When La on Ca's site next to interstitial H in CaF2 (Fm-3m) (charge 0, C4v symmetry) is calculated with PBEsol at r2SCAN's lattice, the hydrogen–lanthanum bond distance in the defect center is 2.321 Å.